With RS-DDH, we obtain for ordered Rb0.5K2.5P (space group P3m1) a theoretical bandgap of 0.99 eV. With CAM-B3LYP, we obtain for Ag2AlF5 (space group Immm) a theoretical bandgap of 6.78 eV. Calculations on Ga4P4SZn (space group R3m) (ε_biax = +1.5% in the (11-20) plane, all other strains zero) with HSE12 yield a theoretical bandgap of 2.47 eV. With HSE03+SOC, we obtain for eta-AuSn4 (space group Ccce) ((001) in-plane biaxial strain of -0.8%) a theoretical bandgap of 0.00 eV. Calculations on BeC4Mg (space group Cmmm) with rVV10 yield a theoretical bandgap of 2.10 eV. With HISS, we obtain for NaZr2BiTe2 (space group R-3m) a theoretical bandgap of 0.00 eV. Calculations on AgInZr2 (space group Pmm2) with r2SCAN meta-GGA yield a theoretical bandgap of 0.00 eV. Calculations on CdCu2SeSnTe3 (space group Cm) with HISS yield a theoretical bandgap of 1.09 eV. With AM05, we obtain for AsBi4Ga3In2 (space group R3m) (in the In2Ga3AsSb4 lattice) a theoretical bandgap of 0.00 eV. With evGW@r2SCAN, we obtain for scandium bromide (ScBr3) (space group R-3) a theoretical bandgap of 6.64 eV. In experiments on ScBr3 (R-3), the optical gap is 3.5 eV (p to d band edge, approximate, optical absorption). Calculations on B8 magnesium telluride ((0001) in-plane biaxial strain of +1.5%) with evGW0@r2SCAN yield a theoretical bandgap of 1.85 eV. Experimentally, unstrained MgTe (phase not stated) has a band gap of 3.49 eV. Calculations on Cd3STe3Zn (space group Pmm2) (under uniaxial strain of +2% in the [001] direction) with HSE06 hybrid DFT yield a theoretical bandgap of 1.17 eV. Calculations on AlAs2B3P2 (space group P3m1) ((0001) in-plane biaxial strain of -1%) with HSE06 hybrid DFT yield a theoretical bandgap of 0.00 eV. Calculations on Al4As5In4P3 (space group Cm) with PBE0 yield a theoretical bandgap of 2.28 eV. Calculations on BrClGe3S2 (space group Cm) with HSE06 hybrid DFT yield a theoretical bandgap of 1.25 eV. With PBEsol0, we obtain for Ga2HgSe2 (space group R-3m) a theoretical bandgap of 2.58 eV. Calculations on BaCaPb2Zn2 (space group P-3m1) with HSE06 hybrid DFT yield a theoretical bandgap of 0.00 eV. With HSE06 hybrid DFT, we obtain for AlCaPt (space group P-62m) a theoretical bandgap of 0.00 eV. Calculations on LiNiScSi (space group F-43m) ((001) in-plane biaxial strain of +2.4%) with HSE06 hybrid DFT yield a theoretical bandgap of 0.84 eV. With HSE06 hybrid DFT, we obtain for GaAl3BAs5 (space group R3m) (-1.5% biaxial strain in the (0001) plane) a theoretical bandgap of 1.08 eV. Calculations on MoNbW4 (space group C2/m) (under uniaxial strain of -1.5% in the [010] direction) with WC yield a theoretical bandgap of 0.00 eV. With GLLB-SC, we obtain for β-lead(II) oxide (space group Pbcm) ((100) in-plane biaxial strain of -0.5%) a theoretical bandgap of 3.84 eV. Experiment gives unstrained PbO (orthorhombic, Pbcm) a band gap of 2.67 eV (300 K, indirect). Calculations on ordered Hf0.5Zr0.5Hg (space group P4mm) with r2SCAN meta-GGA yield a theoretical bandgap of 0.00 eV. Calculations on MoV3 (space group Fm-3m) with MS2 yield a theoretical bandgap of 0.00 eV. With HSEsol, we obtain for Ge2Si2TiW (space group C2) a theoretical bandgap of 0.00 eV. With HSE06 hybrid DFT, we obtain for Ag2HgS2SiTe2 (space group Fmm2) a theoretical bandgap of 0.85 eV. Calculations on CaLa2Ni2 (space group P2/m) with HSEsol yield a theoretical bandgap of 0.00 eV. With HSE06 hybrid DFT, we obtain for Al5CoLa (space group P4/mmm) (under 4.5 GPa pressure) a theoretical bandgap of 0.00 eV. Calculations on epsilon1-copper germanide (under uniaxial strain of -0.5% in the [001] direction) with r2SCAN meta-GGA yield a theoretical bandgap of 0.00 eV. Calculations on tin monosulfide (SnS) (space group Cmc21) ((001) in-plane biaxial strain of -3%) with HSE06 hybrid DFT yield a theoretical bandgap of 1.38 eV. When unstrained SnS (orthorhombic, Pnma) is measured, the band gap is 1.1 eV (approximate). With DFT (PBEsol), we obtain for calcium trisulfide (CaS3) (space group Aea2) ((001) in-plane biaxial strain of -1.5%) a theoretical bandgap of 0.70 eV. Calculations on C2N2NbW3 (space group Pmm2) with LDA (VWN) yield a theoretical bandgap of 0.00 eV.